P63/mmc LiO(11-20) on I-42d CuGaS2(110) / r²SCAN+rVV10 with HSE06 band edges / valence offset (film less substrate) -1.57 eV / conduction offset (film less substrate) 0.605 eV
Cmcm NaAlF4(010) on P4/nmm WO3(001) / r²SCAN+rVV10 with HSE06 band edges / valence offset (film less substrate) -0.730 eV / conduction offset (film less substrate) 6.90 eV
NaF(100) (Fm-3m)/KAlF4(001) (P4/mbm) interface / r²SCAN+rVV10 with HSE06 band edges / valence offset (film less substrate) 0.237 eV / conduction offset (film less substrate) -0.625 eV
R-3 BaSnF6(10-10) on I41/a SrMoO4(001) / r²SCAN+rVV10 with HSE06 band edges / valence offset (film less substrate) -2.55 eV / conduction offset (film less substrate) 0.0165 eV